1. isolated Co adatom on Co(0001) carrying one S atom per four surface atoms: RPBE (remark: the added element's arrangement is assumed) adatom–Co bond length (shortest) at the lowest-barrier diffusion transition state 2.27 Å, adatom height at the transition state of the easiest hop, relative to the clean surface's outermost atom 0.23 Å, net atomic charge from Bader analysis at the saddle of the easiest hop 0.45 e, abs(μ_spin) on the adatom (Hirshfeld, easiest-hop saddle) 2.09 Bohr magnetons